We ran r²SCAN+D3(BJ)-ATM on Rb2MgI3Cl (Immm, no. 71) (remark: doubtful: the cell and its end members may not have kept one structure) and found that its mixing energy relative to Rb2MgI4 and Rb2MgCl4 in the I4/mmm structure is -17.37 meV/atom.